With r2SCAN+rVV10, we obtain for Al:ZrO$_2$ in the antipolar Pbca phase, 6.25 cation% Al, with compensating V_O on 1.56% of O sites (clamped to the polar phase's (001) plane at -1% biaxial strain, in its own lowest orientation, one quasi-random Zr30Al2O63 cell) (remark: not checked against measurements) an energy difference from the polar Pca2_1 film, E − E$_{film}$(Pca2_1) of 1.5 meV per formula unit. Calculations on an In atom (bonded to 6 O; 3.40 Å from the defect) at an O vacancy holding one H (charge +1; as H on metal; the missing O was bonded to 2 Ga and 1 Zn; nearest metals Ga at 1.8 Å, Ga at 2.0 Å, Zn at 2.7 Å, Zn at 2.9 Å and Zn at 3.2 Å) in a-InGaZnO$_4$ (cooling rate 3 K/ps) with r²SCAN (remark: not checked against measurements; a learned potential made the glass; without the cell's charged background, about 0.2 eV higher per unit of positive charge; with the core hole its sign may differ) yield an initial-state chemical shift of the In 1s binding energy from its mean in the defect-free film of -0.13 eV and an initial-state In 1s core-level binding energy shift relative to the same atom in the defect-free structure of 0.03 eV. Calculations on interstitial hydrogen in amorphous indium zinc oxide (In:Zn = 1:3) (charge +1, as a hydroxyl whose O is bonded to Zn at 1.94 Å, Zn at 1.97 Å, Zn at 2.09 Å, with the next O 1.55 Å from H) with r²SCAN (remark: a learned potential made the glass; this method's wavenumbers just missed their lab check) yield a calculated harmonic O-H stretch frequency of 2713 cm^-1, a d(O–H) of 1.015 Å and a Bader charge of H of 0.62 e. With r2SCAN+rVV10, we obtain for a gain peak (mostly the antisymmetric C-H stretch of CH3 bonded to N; the lower in wavenumber of 2 such) in the infrared difference spectrum (after less before, reacting groups only, field normal to the surface, 20 cm-1 line width) of the step O-H* + O-Hf(NEtMe)3* → (O)2Hf(NEtMe)2* + HNEtMe (earlier: Hf(NEtMe)4 binds at O-H and loses NEtMe as HNEtMe) on amorphous SiO$_2$ surface carrying 4.1 × 10¹⁴ OH/cm² (1.5 nm² cell) (remark: not checked against measurements; one small patch, and a learned potential made the glass; the product may have lower forms) a per-cell gain in infrared absorption intensity, given as that of one equally tall line of 37 km/mol.